DFT results

crystal  symmetry  system  functional  cleavage energy [J/m²]
Sb2SeTe2  R-3m  sheet, 3 layers  PET-OMat-S+D3(BJ) (machine-learned potential)  0.40